First-principles data

a-Ge17S50Sb33 by r2SCAN+rVV10 (remark: a learned potential made the glass) -> density d 4.11 g/cm3
a-Al0.47Hf0.36La0.17O1.68 by r2SCAN+rVV10 (remark: a learned potential made the glass) -> density d 6.20 g/cm3
a-Ta0.54Ge0.26Ti0.2O2.27 by r2SCAN+rVV10 (remark: a learned potential made the glass) -> density d 6.11 g/cm3
amorphous Ge39Sb31Te30 by r2SCAN+rVV10 (remark: a learned potential made the glass) -> volumetric mass density 5.704 g/cm3, Young modulus 35.038 GPa, mean coordination number 3.170, mean bond distance 2.708 Å, formation energy relative to the pure elements 0.103 eV atom⁻¹
a-Zn0.57In0.43O1.215 by r2SCAN+rVV10 (remark: a learned potential made the glass) -> volumetric mass density 6.249 g/cm3, Young modulus 101.721 GPa, average number of nearest neighbors per cation 4.719, mean bond distance 2.070 Å, formation energy relative to the pure elements -1.642 eV atom⁻¹
amorphous B25Fe67Hf8 alloy by r2SCAN meta-GGA (remark: a learned potential made the glass) -> density d 8.29 g/cm3
amorphous B21Co74Cr5 alloy by r2SCAN meta-GGA (remark: a learned potential made the glass) -> density d 8.21 g/cm3
a-Zn0.59Ga0.27In0.14O1.205 by r2SCAN+rVV10 (remark: a learned potential made the glass) -> volumetric mass density 5.678 g/cm3, Young modulus 94.689 GPa, average number of nearest neighbors per cation 4.420, mean bond distance 1.982 Å, formation energy relative to the pure elements -1.717 eV atom⁻¹